Calculations on interstitial H near the interface of orthorhombic Hf0.5Zr0.5O2(100) on amorphous Al2O3 (3.6 Å into the amorphous Al2O3 from interface 1, bonded to 1 O at charge +1, bonded to 2 Al at charge -1) with TASK (remark: one site in one model; shallow levels aren't counted; includes a wider rearrangement of the stack) yield a thermodynamically stable charge state at E$_F$ = E$_{VBM}$ of orthorhombic Hf$_{0.5}$Zr$_{0.5}$O$_2$ of 1 e and a q$_{stable}$ at E$_F$ = E$_{CBM}$ of orthorhombic Hf$_{0.5}$Zr$_{0.5}$O$_2$ of -1 e.